DFT results

Hg₂Cd₄S₃Se₃ (P3m1, trigonal)
functional: HSE06
formation energy: -0.60 eV/atom

MgRh2Zn (Fm-3m)
functional: r²SCAN
mean atomic volume: 13.9 Å³/atom

SrPtGa₃ (I4mm, tetragonal), at 5 GPa
functional: r²SCAN
lowest Γ-point phonon frequency excluding acoustic modes (imaginary reported as negative): 79.12 cm⁻¹

TaTiB4 (Pmma), 2 + 2 superlattice
functional: r²SCAN
intrinsic resistivity at 300 K: 5.9 μΩ·cm

Ca2Y6Ga3Si (I4mm)
functional: PBEsol
formation energy: -0.38 eV/atom

La₂Br₄ICl (Amm2, orthorhombic)
functional: r²SCAN
static dielectric constant κ: 8.7

inverse perovskite Ti₃InN, under uniaxial strain of +1.5% in the [001] direction
functional: HSE06
mean atomic volume: 14.3 Å³/atom

SrBaSSe (R3m, rhombohedral)
functional: mTASK
theoretical bandgap energy: 4.14 eV

ordered InP₀.₇₅Sb₀.₂₅ (Amm2, orthorhombic), +1.5% biaxial strain parallel to (100), zero out-of-plane strain
functional: PET-MAD-S 1.6 (machine-learned potential)
lowest Γ-point phonon frequency excluding acoustic modes (imaginary reported as negative): 41.87 cm⁻¹

LuCuGe (P6₃/mmc, hexagonal)
functional: r²SCAN
remark: without LO-TO splitting
maximum zone-center phonon frequency (no LO-TO splitting): 253 cm⁻¹

Pb4GeSe2Te3 (R3m)
functional: GFN1-xTB (tight binding)
remark: without LO-TO splitting
maximum zone-center phonon frequency (no LO-TO splitting): 186 cm⁻¹

MnTiNbAu (P4mm, tetragonal)
functional: PET-OMat-S (machine-learned potential)
elastic stiffness c44: 62.96 GPa
VRH Poisson's ratio: 0.331
isotropic aggregate V_P: 4.521 km/s
transverse elastic wave velocity in the polycrystal: 2.275 km/s
Debye temperature Θ_D from the average sound velocity: 298.9 K